{"compound": "epsilon-nickel nitride", "method": "optB88-vdW//rev-vdW-DF2", "remark": "not checked against measurements", "E_form [eV/atom]": -0.01}
{"compound": "Cl on S's site in free-standing monolayer MoS2 (2H) under 2% biaxial compression", "method": "rev-vdW-DF2", "remark": "not checked against measurements", "E_f (q = 0) relative to Cl2 gas and α-S [eV]": 1.16}
{"compound": "amorphous InGaZnO4 with a low mass density of 5.53 g cm⁻³", "system": "O atom (bonded to 2 In and 2 Zn; 3.46 Å from the defect) at interstitial H (charge -1; as a hydroxyl; nearest metals Ga at 2.4 Å, Zn at 2.5 Å, In at 3.1 Å, Ga at 3.4 Å and Zn at 3.6 Å)", "method": "r2SCAN", "remark": "not checked against measurements; a learned potential made the glass; metals trap two of the electrons, and in HSE06 such forms are almost never as stable as charge +1; includes a lasting rearrangement of the glass; without the cell's charged background, about 0.2 eV higher per unit of positive charge; with the core hole its sign may differ", "O 1s binding energy shift without final-state effects, relative to the O average in the defect-free film [eV]": -0.16, "initial-state contribution to the O 1s binding energy shift, referenced to the same atom with no defect present [eV]": 0.20}
{"compound": "clean Ru(0001) surface", "system": "reaction HfI4 → HfI3* + I* at a full inhibitor layer of trimethoxy(propyl)silane (bound by Si(nPr)(OMe)3 → SiC6H15O3* + ½ H2; 1.9 per nm²), surface cell area 1.57 nm²", "method": "r2SCAN+rVV10", "remark": "not checked against measurements; the inhibitors move aside, over an unknown barrier; the top may be a constrained point on the way into the layer", "ΔE‡ relative to the separated reactants [eV]": -0.90, "ETS(inhibited) − ETS(uninhibited), each at its best site [eV]": 4.68}
{"compound": "isolated K⁰–Hg⁰ atom pair", "system": "zero of energy at infinitely separated atoms, lowest electronic state obtained", "method": "scalar-relativistic r2SCAN", "remark": "not checked against measurements", "interaction energy at a separation of 2.2 Å [eV]": 2.894, "interaction energy at a separation of 2.4 Å [eV]": 1.543, "interaction energy at a separation of 2.6 Å [eV]": 0.770, "interaction energy at a separation of 2.8 Å [eV]": 0.333, "interaction energy at a separation of 3 Å [eV]": 0.093, "interaction energy at a separation of 3.25 Å [eV]": -0.052}
{"compound": "elementary step Al(CH3)2* + TaCl5* → Al(CH3)2Cl* + TaCl4* on Al-terminated Al3Ta(110)", "method": "RPBE//rev-vdW-DF2", "barrier height from the separately adsorbed reactants [eV]": 0.29}
{"compound": "alpha-quartz SiO2", "space_group": "P3221", "system": "Ga on Si's site next to P on Si's site, charge -1, spin 1/2, about C1 symmetry, nucleus: Ga with 4 O at 1.79 to 1.83 Å, part of the defect, 3.14 Å from the atom with the most spin", "method": "PBEsol on HSE06 geometries", "remark": "this charge is never the stable one; the isotropic part lacks core polarization", "isotropic hf interaction constant a of ⁶⁹Ga [MHz]": -2.23, "⁶⁹Ga anisotropic hyperfine parameter b (A∥ = a + 2b) [MHz]": 0.28}
{"compound": "wurtzite AlN", "space_group": "P63mc", "system": "H on N's site, neutral, H relaxed off the site, like an interstitial beside a vacancy", "method": "r2SCAN", "off-center displacement of H [Å]": 1.73}
{"compound": "the transition state of the gas-phase reaction HfCl4 + SiH3OH → Hf(OSiH3)Cl3 + HCl", "system": "singlet path; second reactant: a molecular model of a lone silanol, in its smallest model; surface modeled: silica", "method": "ωB97X-D3(BJ)", "Hf···Cl separation in the bond undergoing cleavage [Å]": 2.71, "Mayer bond order for the Hf-Cl bond being cleaved": 0.45, "H···O separation in the bond undergoing cleavage [Å]": 1.37, "Mayer bond order for the H-O bond being cleaved": 0.23, "Hf···O separation in the nascent bond [Å]": 2.03, "Mayer bond order between the bond-forming Hf and O atoms": 0.77}
{"compound": "beta-Ga2O3", "space_group": "C2/m", "system": "interstitial Ga, net spin 0 μB at charge +3 and 1 μB at charge +2", "method": "r2SCAN", "remark": "one charge is never the lowest (negative U); the host also self-traps holes; such energies were too low in their lab check", "Eem^vert (h⁺ capture, initial q = +2) [eV]": 1.27}
{"compound": "Al3O3N in non-crystalline form", "system": "reaction Al-N + H2O → Al-OH + H-N of one molecule with one Al-N bond, at one 1.88 Å bond picked for a low product, with the attacked Al bonded to 4 O and 1 N, and the leaving N to 4 Al at angles of 89°, 109° and 110° to the bond", "method": "PBE0-D3(BJ) on r2SCAN+rVV10 geometries", "remark": "a learned potential made the glass", "calculated Γ-point band gap of the cell before the molecule is introduced [eV]": 5.47}
{"compound": "pyridine adsorbed on Ir(111), with a quarter layer of O in fcc hollows (2×2)", "system": "non-dissociative adsorption, θ = 0.98 nm⁻²", "method": "vdW-DF2", "remark": "at best metastable, as a reacted form is lower in r2SCAN+rVV10", "shortest bond from adsorbate N to surface Ir [Å]": 2.25}
{"compound": "solid La(C11H17)3 (C11H17 has SMILES CCc1c(C)c(C)[c-](C)c1C)", "system": "molecular crystal, space group P-1, Z = 2 in the primitive cell", "method": "PBE0-D4//rev-vdW-DF2", "remark": "the same calculation in rev-vdW-DF2 missed its lab check on differences between like compounds", "energy of sublimation in the static-lattice approximation [kJ mol⁻¹]": 137.8, "estimated sublimation enthalpy ΔH_sub at 298 K (static ΔE_sub − 2RT) [kJ mol⁻¹]": 132.9, "ΔE_disp (D4 part of the static sublimation energy) [kJ mol⁻¹]": 166.7}
{"compound": "isolated V⁰–Te⁰ atom pair", "system": "zero of energy at infinitely separated atoms, lowest electronic state obtained", "method": "scalar-relativistic LDA", "remark": "not checked against measurements", "interaction energy at a separation of 1.3 Å [eV]": 46.17, "interaction energy at a separation of 1.4 Å [eV]": 29.38, "interaction energy at a separation of 1.5 Å [eV]": 18.17, "interaction energy at a separation of 1.6 Å [eV]": 10.35, "interaction energy at a separation of 1.8 Å [eV]": 1.282, "interaction energy at a separation of 2 Å [eV]": -2.717}
{"compound": "OH-terminated m-HfO2(001) (7.6 bridging OH nm⁻²)", "system": "Cl atom (in Cl4Ta; bonded to Ta, and to Hf of the surface) of the adsorbed product of the step O-H* + TaCl5 → O-TaCl4* + HCl, θ = 0.95 nm⁻²", "method": "HSE06 ΔSCF on r2SCAN+rVV10 geometries", "remark": "its lab check passed, but had no case like this; the product may have lower forms", "Cl 2p3/2 binding energy (referenced to the vacuum level of the adsorbate-free surface, calibrated to one measured line) [eV]": 203.94}
{"compound": "gaseous ReF6⁻", "system": "triplet, anion of: rhenium hexafluoride", "method": "ωB97X-D3(BJ)", "zero-point vibrational energy (ZPVE) [eV]": 0.350, "lowest normal-mode frequency (harmonic) [cm-1]": 139, "highest vibrational frequency in the harmonic approximation [cm-1]": 700}
{"compound": "gas-phase reaction InMe2(NEtMe) → InMe(NEtMe) + Me", "method": "ωB97M-V//PBE0-D3(BJ)", "remark": "not checked against measurements", "bond dissociation enthalpy at 298 K [kJ mol⁻¹]": 270.6, "Gibbs free energy of reaction at 298 K and 1 bar [kJ mol⁻¹]": 228, "Gibbs free energy of reaction at 500 K and 1 bar [kJ mol⁻¹]": 196, "Gibbs free energy of reaction at 700 K and 1 bar [kJ mol⁻¹]": 165}
{"compound": "bare C54-TiSi2(001)", "system": "reaction HfCl4 → HfCl3* + Cl* at a full inhibitor layer of aniline (bound by aniline → C6H6N* + H*; 4.5 per nm²), 1.57 nm² cell", "method": "optB88-vdW//r2SCAN+rVV10", "remark": "not checked against measurements; the inhibitors move aside, over an unknown barrier; the slab has a lower form", "ΔEr for forming the adsorbed products from the non-interacting reactants [eV]": 1.51}
{"compound": "S on W's site in free-standing monolayer WS2 (2H) under 2% biaxial tension", "method": "HSE06", "remark": "such values missed their lab check", "E(0/1-) - E_VBM [eV]": 1.52, "E_CBM - E(0/1-) [eV]": 0.36, "vacuum-referenced (0/-1) charge transition level [eV]": -4.51}
{"compound": "bare TiN(100)", "system": "reaction Hf(NMe2)4 → C8H23HfN4* + H* (by C-H scission, on the surface's metal atoms; Hf(NMe2)4 = tetrakis(dimethylamido)hafnium) at a full inhibitor layer of pyridine (bound by pyridine → C5H4N* + ½ H2; 4.5 per nm²), less one molecule per cell,, 1.78 nm² cell, gas at 10 Pa", "method": "transition-state theory on optB88-vdW//r2SCAN+rVV10", "remark": "not checked against measurements; a higher saddle may lie on the way; with estimated vibrations", "base-10 logarithm of the reverse rate coefficient in s⁻¹ at 250 °C": 11.6, "decadic logarithm of the reaction probability per incident molecule at 250 °C": -25.5}
{"compound": "V_O with added H near the a-Al2O3/a-SiO2 interface", "system": "d_int = 1.2 Å (in a-Al2O3, from interface #1)", "method": "HISS", "remark": "one site in one model; a nearby site is lower; a lower state of another sort isn't counted; includes a wider rearrangement of the stack; a lower structure may be missing; not checked against measurements", "Eb(H) at EF = midgap of a-Al2O3 (vs. free H atom, Eb > 0 means bound) [eV]": 2.68}
{"compound": "Mo(HN(CH3)2)(N(CH3)2)3(NH) adsorbed on Mo/N-terminated β-Mo2N(001)", "method": "r2SCAN+rVV10//rev-vdW-DF2", "remark": "the same calculation in rev-vdW-DF2 missed its lab check", "formation energy relative to Mo(s), CH4(g), NH3(g) and H2(g) [eV]": 4.05}
{"compound": "CO⁺ + Ru(CO)3(PF3) + 2e⁻ fragmentation channel of gas-phase Ru(CO)4(PF3) under electron impact", "method": "B2GP-PLYP-D3(BJ)//ωB97X-D3(BJ)", "remark": "not checked against measurements", "thermochemical reaction threshold ΔE(0 K) [eV]": 15.60}
{"compound": "one Co atom on free-standing monolayer h-BN with a single B vacancy, at 4% biaxial tension", "system": "where it lands", "method": "r2SCAN+rVV10", "QTAIM charge of Co [e]": 1.30, "atomic moment of cobalt by Hirshfeld analysis [μ_B]": 2.82, "total spin moment of the cell [μ_B]": 4, "nearest-neighbor Co–N distance [Å]": 1.77}